Simulation summary

cubic In2O3, C at the O position (C_O), charge +3, spin 1/2, about C1 symmetry, nucleus: In with 5 O at 2.09 to 2.18 Å, 4.19 Å from the atom with the most spin | DFT-HSE06 (remark: this charge is never the stable one) | ¹¹⁵In nuclear quadrupole coupling constant: 322 MHz | EFG asymmetry parameter η: 0.17 | local spin population from Voronoi analysis: 0.017 electrons | local s-channel spin population (PAW-sphere projection): 0.002 electrons | site-projected net spin of p character (PAW sphere): 0.001 electrons | atomic d spin population ρd (PAW sphere): 0.001 electrons
InGaZnO4 (P2/m), N on O's site next to a vacancy of In, Ga and Zn ordered in rows, charge +1, spin 1/2, on the In site with 6 O at a mean 2.19 Å and the O site with 1 Ga and 3 In at a mean 2.15 Å, about C1 symmetry, nucleus: In with 6 O at 2.08 to 2.44 Å, 3.32 Å from the atom with the most spin | PBEsol on HSE06 geometries | ¹¹⁵In nuclear quadrupole coupling constant: 253 MHz | local spin population from Voronoi analysis: 0.014 electrons